{"formula": "Sr4Al2Ge2AsP", "sg": "Pm", "xc": "hybrid DFT (HSE06)", "remark": "doubtful: it includes the strain energy of another functional's geometry", "mixing energy relative to Sr2AlGeP and Sr2AlGeAs in the P21/m structure [meV/atom]": 0.552}